Simulation summary

## BiTeO4 (space group C2/c)
DFT-r2SCAN results
Drude plasma frequency: 2.43 eV
root-mean-square Fermi velocity: 4.48 ×10⁵ m/s
product of resistivity and mean free path: 41.5 ×10⁻¹⁶ Ω m²
smallest principal plasma frequency: 1.34 eV
largest principal plasma frequency: 3.24 eV
electrical resistivity times electron mean free path (ρ·λ) for transport along the best axis: 23.1 ×10⁻¹⁶ Ω m²

## Dy2Mo3Si4 (space group P21/c)
DFT-r2SCAN results
Drude plasma frequency: 1.52 eV
root-mean-square Fermi velocity: 2.22 ×10⁵ m/s
product of resistivity and mean free path: 52.8 ×10⁻¹⁶ Ω m²
smallest principal plasma frequency: 1.40 eV
largest principal plasma frequency: 1.62 eV
electrical resistivity times electron mean free path (ρ·λ) for transport along the best axis: 47.0 ×10⁻¹⁶ Ω m²

## Na2AmS3 (space group C2/m)
DFT-r2SCAN results
Drude plasma frequency: 0.87 eV
root-mean-square Fermi velocity: 1.61 ×10⁵ m/s
product of resistivity and mean free path: 112 ×10⁻¹⁶ Ω m²
smallest principal plasma frequency: 0.48 eV
largest principal plasma frequency: 1.05 eV
electrical resistivity times electron mean free path (ρ·λ) for transport along the best axis: 77.5 ×10⁻¹⁶ Ω m²

## Mg6IrPt5 (space group P2/m)
DFT-r2SCAN results
Drude plasma frequency: 5.91 eV
root-mean-square Fermi velocity: 9.37 ×10⁵ m/s
product of resistivity and mean free path: 14.1 ×10⁻¹⁶ Ω m²
smallest principal plasma frequency: 5.45 eV
largest principal plasma frequency: 6.45 eV
electrical resistivity times electron mean free path (ρ·λ) for transport along the best axis: 10.4 ×10⁻¹⁶ Ω m²